When an O atom (bonded to 3 In; 3.64 Å from the defect) at an O vacancy holding one H (charge -1; as H on metal; the missing O was bonded to 4 In; nearest metals In at 1.8 Å, In at 2.1 Å, In at 2.5 Å, In at 2.5 Å and Ga at 3.4 Å) in amorphous 4:1:1 indium-gallium-zinc oxide is calculated with r2SCAN meta-GGA (remark: such values missed their lab check; a learned potential made the glass; it may ionize in a larger cell; metals trap two of the electrons, and in HSE06 such forms are almost never as stable as charge +1; the sign means little, as η is near 1), the ¹⁷O quadrupolar coupling constant C_Q is 2.88 MHz and the EFG asymmetry parameter η is 0.91. When an O atom (bonded to 2 In and 2 Ga; 3.83 Å from the defect) at an O vacancy (charge +2; the missing O was bonded to 1 In and 2 Ga; nearest metals Ga at 2.1 Å, In at 2.2 Å, Ga at 2.6 Å, Ga at 2.8 Å and In at 3.6 Å) in amorphous In-Ga oxide (In:Ga = 2:1) is calculated with LAK on r²SCAN geometries (remark: such values missed their lab check; a learned potential made the glass; includes a lasting rearrangement of the glass; the sign means little, as η is near 1), the ¹⁷O quadrupolar coupling constant C_Q is 1.37 MHz. When an O atom (bonded to 2 Ga and 1 Zn; to 1 In, 2 Ga and 1 Zn without the defect; 3.15 Å from the defect) at an O vacancy holding one H (charge -1; as H on metal; the missing O was bonded to 2 In and 2 Ga; nearest metals Ga at 1.6 Å, In at 2.1 Å, Ga at 2.2 Å, In at 2.8 Å and Zn at 3.4 Å) in amorphous In-Ga-Zn oxide (In:Ga:Zn = 3:2:1) is calculated with HSE06 on r²SCAN geometries (remark: such values missed their lab check; a learned potential made the glass; it may ionize in a larger cell; metals trap two of the electrons, and in HSE06 such forms are almost never as stable as charge +1; the sign means little, as η is near 1), the ¹⁷O quadrupolar coupling constant C_Q is 3.77 MHz. We ran LAK on r²SCAN geometries on an O atom (bonded to 3 Ga; 2.91 Å from the defect) at an O vacancy (charge +2; the missing O was bonded to 3 Ga; nearest metals Ga at 2.1 Å, Ga at 2.4 Å, Ga at 2.5 Å, In at 3.2 Å and Ga at 3.3 Å) in amorphous ternary oxide containing indium and gallium in a mole ratio of 1 to 2 (remark: such values missed their lab check; a learned potential made the glass) and found that its ¹⁷O quadrupolar coupling constant C_Q is 4.79 MHz. We ran HSE06 on r²SCAN geometries on an O atom (bonded to 2 In and 2 Zn; 2.47 Å from the defect) at interstitial H (charge -1; as H on metal; nearest metals In at 1.8 Å, Zn at 2.2 Å, Zn at 2.5 Å, In at 2.7 Å and In at 3.0 Å) in amorphous ternary oxide containing indium and zinc in a mole ratio of 2 to 1 (remark: such values missed their lab check; a learned potential made the glass; usually not the lowest form at this charge; includes a lasting rearrangement of the glass) and found that its ¹⁷O quadrupolar coupling constant C_Q is -2.05 MHz. We ran HSE06 on r²SCAN geometries on an O atom (bonded to 1 In and 2 Ga; 3.03 Å from the defect) at an O vacancy with one H 2.5 Å away (charge -1; as H on metal; the missing O was bonded to 2 In, 1 Ga and 1 Zn; the metals nearest to the vacant site are In at 1.8 Å, In at 1.9 Å, Ga at 2.3 Å, Zn at 2.5 Å and Zn at 3.7 Å) in amorphous 1:3:2 indium-gallium-zinc oxide (remark: such values missed their lab check; a learned potential made the glass; metals trap two of the electrons, and in HSE06 such forms are almost never as stable as charge +1) and found that its ¹⁷O quadrupolar coupling constant C_Q is 5.88 MHz. We ran HSE06 on r²SCAN geometries on an O atom (bonded to 3 Ga; 3.19 Å from the defect) at an O vacancy holding one H (charge +1; as H on metal; the missing O was bonded to 3 Ga; nearest metals Ga at 1.8 Å, Ga at 2.2 Å, Ga at 2.3 Å, Ga at 3.1 Å and Ga at 3.6 Å) in amorphous Ga2O3 (remark: such values missed their lab check; a learned potential made the glass) and found that its ¹⁷O quadrupolar coupling constant C_Q is 3.88 MHz. We ran LAK on r²SCAN geometries on an O atom (bonded to 2 In and 2 Zn at 2.01 to 2.21 Å) in amorphous In-Zn oxide (In:Zn = 1:5) (defect-free, quenched sample 4) (remark: such values missed their lab check; a learned potential made the glass) and found that its ¹⁷O quadrupolar coupling constant C_Q is 2.27 MHz. We ran LAK on r²SCAN geometries on an O atom (bonded to 1 In, 1 Ga and 2 Zn at 1.87 to 2.12 Å) in amorphous 3:1:1 indium-gallium-zinc oxide (defect-free quenched configuration #5) (remark: such values missed their lab check; a learned potential made the glass) and found that its ¹⁷O quadrupolar coupling constant C_Q is -1.95 MHz. We ran LAK on r²SCAN geometries on an O atom (bonded to 3 Ga; 2.45 Å from the defect) at an O vacancy holding two H (charge +2; as one H on metal and a hydroxyl; the missing O was bonded to 1 In, 1 Ga and 2 Zn; nearest metals Zn at 1.9 Å, Zn at 2.0 Å, Ga at 2.2 Å, In at 2.4 Å and Ga at 3.5 Å) in amorphous 1:4:1 indium-gallium-zinc oxide (remark: such values missed their lab check; a learned potential made the glass; the structure isn't a minimum in HSE06) and found that its ¹⁷O quadrupolar coupling constant C_Q is 4.41 MHz. We ran LAK on r²SCAN geometries on an O atom (bonded to 4 In; 3.88 Å from the defect) at interstitial H (charge -1; as a hydroxyl; nearest metals In at 2.4 Å, In at 2.5 Å, In at 2.7 Å, In at 2.9 Å and In at 2.9 Å) in amorphous In2O3 (a-In2O3) (remark: such values missed their lab check; a learned potential made the glass; it may ionize in a larger cell; metals trap two of the electrons, and in HSE06 such forms are almost never as stable as charge +1; includes a lasting rearrangement of the glass) and found that its ¹⁷O quadrupolar coupling constant C_Q is 2.88 MHz. We ran r²SCAN with semicore states on an O atom (bonded to 2 In and 2 Zn at 1.99 to 2.19 Å) in amorphous ternary oxide containing indium and zinc in a mole ratio of 5 to 1 (defect-free quenched configuration #3) (remark: such values missed their lab check; a learned potential made the glass) and found that its ¹⁷O quadrupolar coupling constant C_Q is 1.29 MHz. When an O atom (bonded to 1 In, 1 Ga and 2 Zn; to 2 In, 1 Ga and 1 Zn without the defect; 3.13 Å from the defect) at an O vacancy (charge +2; the missing O was bonded to 1 In, 1 Ga and 1 Zn; nearest metals Zn at 1.8 Å, In at 2.3 Å, Ga at 2.5 Å, Ga at 3.5 Å and In at 4.0 Å) in amorphous InGaZnO4 of low density (5.24 g/cm³) is calculated with HSE06 on r²SCAN geometries (remark: such values missed their lab check; a learned potential made the glass; includes a lasting rearrangement of the glass), the ¹⁷O quadrupolar coupling constant C_Q is -2.73 MHz. We ran r2SCAN meta-GGA on an O atom (neighbours Ga at 1.78 Å (which has 4 O), Ga at 1.79 Å (4 O); 3.26 Å from the defect) at an O vacancy (charge 0; the missing O was bonded to 1 In and 2 Ga; nearest metals Ga at 1.4 Å, In at 2.0 Å, Ga at 2.7 Å, Ga at 2.9 Å and Ga at 3.3 Å) in amorphous ternary oxide containing indium and gallium in a mole ratio of 1 to 5 (remark: such values missed their lab check; a learned potential made the glass) and found that its ¹⁷O quadrupolar coupling constant C_Q is 5.28 MHz and its EFG asymmetry parameter η is 0.68. When an O atom (bonded to 2 In and 1 Ga at 1.86 to 2.24 Å) in amorphous ternary oxide containing indium and gallium in a mole ratio of 3 to 1 (defect-free quenched configuration #5) is calculated with LAK on r²SCAN geometries (remark: such values missed their lab check; a learned potential made the glass; the sign means little, as η is near 1), the ¹⁷O quadrupolar coupling constant C_Q is -4.02 MHz. We ran LAK on r²SCAN geometries on an O atom (bonded to 4 Zn; 3.70 Å from the defect) at an O vacancy with one H 3.7 Å away (charge +1; as H on metal; the missing O was bonded to 3 In and 2 Zn; the metals nearest to the vacant site are Zn at 2.2 Å, In at 2.2 Å, In at 2.3 Å, In at 2.5 Å and Zn at 2.5 Å) in amorphous In-Ga-Zn oxide (In:Ga:Zn = 2:1:3) (remark: such values missed their lab check; a learned potential made the glass; the sign means little, as η is near 1) and found that its ¹⁷O quadrupolar coupling constant C_Q is -1.78 MHz. We ran r²SCAN with semicore states on an O atom (bonded to 2 In and 1 Ga at 1.86 to 2.16 Å) in amorphous 2:3:1 indium-gallium-zinc oxide (defect-free quenched configuration #6) (remark: such values missed their lab check; a learned potential made the glass) and found that its ¹⁷O quadrupolar coupling constant C_Q is 3.26 MHz. We ran HSE06 on r²SCAN geometries on an O atom (bonded to 3 Ga; 3.07 Å from the defect) at interstitial H (charge +1; as a hydroxyl; nearest metals Ga at 2.4 Å, Ga at 2.4 Å, Ga at 2.6 Å, Ga at 2.9 Å and Ga at 2.9 Å) in amorphous ternary oxide containing gallium and zinc in a mole ratio of 2 to 1 (remark: such values missed their lab check; a learned potential made the glass; includes a lasting rearrangement of the glass) and found that its ¹⁷O quadrupolar coupling constant C_Q is 5.70 MHz. We ran HSE06 on r²SCAN geometries on an O atom (bonded to 4 In; 2.23 Å from the defect) at interstitial H (charge -1; as a hydroxyl; nearest metals Ga at 2.3 Å, In at 2.6 Å, In at 2.8 Å, In at 2.8 Å and Ga at 3.0 Å) in amorphous 3:1:2 indium-gallium-zinc oxide (remark: such values missed their lab check; a learned potential made the glass; it may ionize in a larger cell; metals trap two of the electrons, and in HSE06 such forms are almost never as stable as charge +1) and found that its ¹⁷O quadrupolar coupling constant C_Q is -2.61 MHz. When an O atom (bonded to 3 In and 1 Zn; 3.32 Å from the defect) at interstitial H (charge -1; as a hydroxyl; nearest metals In at 2.6 Å, Zn at 2.6 Å, Zn at 2.6 Å, In at 2.7 Å and In at 2.8 Å) in amorphous 2:1:2 indium-gallium-zinc oxide is calculated with r2SCAN meta-GGA (remark: such values missed their lab check; a learned potential made the glass; it may ionize in a larger cell; metals trap two of the electrons, and in HSE06 such forms are almost never as stable as charge +1), the ¹⁷O quadrupolar coupling constant C_Q is 1.67 MHz and the EFG asymmetry parameter η is 0.26. We ran r²SCAN with semicore states on an O atom (bonded to 1 In, 1 Ga and 2 Zn at 1.91 to 2.39 Å) in amorphous 1:2:1 indium-gallium-zinc oxide (defect-free quenched configuration #5) (remark: such values missed their lab check; a learned potential made the glass) and found that its ¹⁷O quadrupolar coupling constant C_Q is 4.62 MHz. We ran r2SCAN meta-GGA on an O atom (bonded to 4 Zn; 2.51 Å from the defect) at an O vacancy with one H 2.2 Å away (charge -1; as H on metal; the missing O was bonded to 1 In and 3 Zn; the metals nearest to the vacant site are Zn at 1.6 Å, In at 1.9 Å, Zn at 2.1 Å, Zn at 2.2 Å and Zn at 3.2 Å) in amorphous ternary oxide containing indium and zinc in a mole ratio of 1 to 3 (remark: such values missed their lab check; a learned potential made the glass; the structure isn't a minimum in HSE06; it may ionize in a larger cell; metals trap two of the electrons, and in HSE06 such forms are almost never as stable as charge +1) and found that its ¹⁷O quadrupolar coupling constant C_Q is 2.74 MHz and its EFG asymmetry parameter η is 0.39. We ran LAK on r²SCAN geometries on an O atom (neighbours Ga at 1.92 Å (which has 4 O), Ga at 1.93 Å (4 O), Zn at 1.94 Å (3 O); 2.93 Å from the defect) at an O vacancy holding one H (charge +1; as H on metal; the missing O was bonded to 1 Ga and 3 Zn; nearest metals Ga at 1.9 Å, Zn at 2.0 Å, Zn at 2.5 Å, Zn at 2.6 Å and Zn at 3.5 Å) in amorphous ternary oxide containing gallium and zinc in a mole ratio of 1 to 2 (remark: such values missed their lab check; a learned potential made the glass) and found that its ¹⁷O quadrupolar coupling constant C_Q is 3.65 MHz and its EFG asymmetry parameter η is 0.51. When an O atom (of a hydroxyl; neighbours Ga at 1.92 Å (which has 4 O), Zn at 1.98 Å (4 O); H at 0.980 Å; 0.98 Å from the defect) at interstitial H (charge -1; as a hydroxyl; nearest metals Zn at 2.4 Å, Ga at 2.4 Å, Ga at 2.6 Å, Ga at 2.8 Å and Zn at 3.1 Å) in amorphous 1:3:6 indium-gallium-zinc oxide is calculated with HSE06 on r²SCAN geometries (remark: such values missed their lab check; a learned potential made the glass; metals trap two of the electrons, and in HSE06 such forms are almost never as stable as charge +1), the ¹⁷O quadrupolar coupling constant C_Q is -5.36 MHz and the EFG asymmetry parameter η is 0.88. When an O atom (bonded to 2 Ga and 1 Zn; 3.01 Å from the defect) at an O vacancy holding one H (charge -1; as H on metal; the missing O was bonded to 3 Ga; nearest metals Ga at 1.5 Å, Ga at 1.5 Å, Ga at 1.8 Å, Ga at 3.3 Å and Ga at 3.5 Å) in amorphous Ga-Zn oxide (Ga:Zn = 5:1) is calculated with HSE06 on r²SCAN geometries (remark: such values missed their lab check; a learned potential made the glass; metals trap two of the electrons), the ¹⁷O quadrupolar coupling constant C_Q is 5.66 MHz. When an O atom (bonded to 4 Zn; to 5 Zn without the defect; 3.18 Å from the defect) at an O vacancy holding one H (charge +1; as H on metal; the missing O was bonded to 1 Ga and 2 Zn; nearest metals Zn at 1.7 Å, Zn at 1.9 Å, Ga at 2.4 Å, Zn at 2.8 Å and Zn at 2.8 Å) in amorphous ternary oxide containing gallium and zinc in a mole ratio of 1 to 5 is calculated with r2SCAN meta-GGA (remark: such values missed their lab check; a learned potential made the glass), the ¹⁷O quadrupolar coupling constant C_Q is 4.40 MHz and the EFG asymmetry parameter η is 0.71. We ran LAK on r²SCAN geometries on an O atom (bonded to 1 In and 3 Zn; 2.90 Å from the defect) (the lower in coupling of 2 such) at an O vacancy holding two H (charge +2; as one H on metal and a hydroxyl; the missing O was bonded to 1 In and 3 Zn; nearest metals Zn at 1.9 Å, Zn at 2.0 Å, In at 2.2 Å, Zn at 2.2 Å and Zn at 2.8 Å) in amorphous ternary oxide containing indium and zinc in a mole ratio of 1 to 2 (remark: such values missed their lab check; a learned potential made the glass; the sign means little, as η is near 1) and found that its ¹⁷O quadrupolar coupling constant C_Q is 1.45 MHz. When an O atom (bonded to 2 In and 1 Ga; to 2 In and 2 Ga without the defect; 3.74 Å from the defect) at interstitial H (charge -1; as H on metal; nearest metals In at 1.8 Å, In at 2.0 Å, Ga at 3.1 Å, Ga at 3.5 Å and Ga at 3.7 Å) in amorphous In-Ga oxide (In:Ga = 1:1) is calculated with LAK on r²SCAN geometries (remark: such values missed their lab check; a learned potential made the glass; usually not the lowest form at this charge), the ¹⁷O quadrupolar coupling constant C_Q is 4.42 MHz.